Calculated properties

When aluminum incorporated on the zinc sublattice in Ca3Cu2Zn2As4 (space group P-3m1) is calculated with r2SCAN with HSE06 band edges, the ε(+/0) − Ev is 0.66 eV and the Ec − ε(+/0) is 0.01 eV. We ran hybrid DFT (HSE06) on chromium incorporated on the bismuth sublattice in rhombohedral dibismuth tritelluride and found that its ε(0/−) − Ev is 0.67 eV and its Ec − ε(0/−) is 0.19 eV. We ran r2SCAN with HSE06 band edges on the cadmium vacancy in ordered Cd0.2Zn0.8Se0.8S0.2 (space group Imm2) (remark: further charges may be stable) and found that its ε(−/2−) − Ev is 1.02 eV and its Ec − ε(−/2−) is 1.28 eV. We ran DFT (r2SCAN) on Mg on Sc's site next to interstitial H in cubic Sc2O3 (space group Ia-3) and found that its ε(+/0) − Ev is -0.17 eV and its ε(0/2−) − Ev is 3.32 eV. We ran hybrid DFT (HSE06) on oxygen incorporated on the sulfur sublattice in epsilon-diindium trisulfide (remark: further charges may be stable) and found that its ε(4+/0) − Ev is 0.52 eV and its Ec − ε(4+/0) is 0.87 eV. We ran hybrid DFT (HSE06) on a scandium self-interstitial in ScPSe3S (space group P-1) (remark: further charges may be stable) and found that its ε(3+/+) − Ev is 0.85 eV and its Ec − ε(3+/+) is 1.15 eV. We ran DFT (r2SCAN) on the complex formed by a carbon antisite on the silicon site and a carbon antisite on the silicon site in 4H-carborundum (space group P63mc) and found that its ε(2+/+) − Ev is -0.32 eV and its ε(+/0) − Ev is -0.02 eV. We ran r2SCAN with HSE06 band edges on nitrogen incorporated on the oxygen sublattice in La2O2(O2) (space group C2/m) (crystallographic site 4i, (x, y, z) = (0.43, 0, 0.57)) and found that its ε(+/0) − Ev is 1.96 eV, its Ec − ε(+/0) is 3.32 eV, its ε(0/−) − Ev is 2.77 eV and its Ec − ε(0/−) is 2.50 eV. When Be on C's site next to Be on C's site in C (space group Fd-3m) is calculated with hybrid DFT (HSE06), the ε(+/0) − Ev is 0.19 eV, the Ec − ε(+/0) is 5.12 eV, the ε(0/−) − Ev is 1.22 eV, the Ec − ε(0/−) is 4.09 eV, the ε(−/2−) − Ev is 1.72 eV and the Ec − ε(−/2−) is 3.59 eV. When the sulfur vacancy in AgHg2GaS4 (space group I-42m) is calculated with r2SCAN with HSE06 band edges (remark: further charges may be stable), the ε(2+/0) − Ev is 0.69 eV and the Ec − ε(2+/0) is 0.49 eV. When the sulfur vacancy in CuPt2S4 (space group P2/m) (2n site at (0.24, 0.5, 0.78)) is calculated with DD-RSH-CAM, the ε(0/−) − Ev is 0.74 eV and the Ec − ε(0/−) is 0.12 eV. When the gallium vacancy in ordered Sc0.25Ga0.75N (space group Cm) (crystallographic site 2a located at 0.5, 0, 0.49) is calculated with r2SCAN with HSE06 band edges (remark: further charges may be stable), the ε(3+/2+) − Ev is 0.43 eV, the Ec − ε(3+/2+) is 2.96 eV, the ε(2+/+) − Ev is 1.44 eV, the Ec − ε(2+/+) is 1.95 eV, the ε(+/−) − Ev is 1.52 eV and the Ec − ε(+/−) is 1.87 eV.